Calculated properties

According to r2SCAN meta-GGA, the Si vacancy in the terminating Si layer of C49 TiSi2(010) (ideal bulk truncation, energetically most favorable termination) (remark: not checked against measurements; this ideal face wouldn't be stable in equilibrium) has a Vineyard attempt frequency (across [100]) of 51 THz and a magnitude of the saddle's imaginary frequency (across [100]) of 3.8 THz.